First-principles data

Formula; Space group; Functional; Remark; Result
monoclinic InAl2Ga2BP6; Cm; r2SCAN-L; -; harmonic mean of the directional hole effective masses 0.294 m₀
monoclinic Ga2Si2O7; C2/m; PBEsol; -; "harmonic mean of the directional hole effective masses 1.540 m₀; Hill-averaged shear modulus GH 60.83 GPa; isotropic Young's modulus in the Voigt–Reuss–Hill (VRH) scheme 164.4 GPa; Poisson's ratio νH in the Hill approximation 0.351; longitudinal sound velocity vl (polycrystalline) 7.704 km/s"
chalcopyrite AgGaSe2; I-42d; HSE06; -; harmonic mean of the directional hole effective masses 0.308 m₀
WMoSe2Te2; C2/m; vdW-DF; -; harmonic mean of the directional hole effective masses 1.156 m₀
tetragonal Rb2PBr5; I4mm; PBEsol; doubtful; harmonic mean of the directional hole effective masses 1.670 m₀
monoclinic NaBi2NbO6; P21/c; PBEsol; doubtful; harmonic mean of the directional hole effective masses 0.806 m₀
Zn4SSeTe2; I-42m; r2SCAN; -; harmonic mean of the directional hole effective masses 0.269 m₀
Sc4Te3Se3; C2; AM05; -; harmonic mean of the directional hole effective masses 0.249 m₀
Y2BiCu3O6; C2/m; r2SCAN; -; "harmonic mean of the directional hole effective masses 1.738 m₀; E_mix (ref. YCuO2 and BiCuO2, both R-3m) -9.712 meV atom⁻¹"
MgPb3TeS2Se; P1; r2SCAN; -; harmonic mean of the directional hole effective masses 0.238 m₀
Zr2FePtAs2; I-42d; PBEsol; -; harmonic mean of the directional hole effective masses 1.072 m₀
KLiPdCl6; P312; HLE16; doubtful; harmonic mean of the directional hole effective masses 7.626 m₀